Computed values

WC predicts that monoclinic Al1 Ga1 In1 P4 Sb1 in #6 (remark: doubtful: the cell and its end members may not have kept one structure) has a ΔH_mix relative to InGaAl2P4 (Amm2) and InGaSb2P4 (Amm2) of 88.51 meV per atom.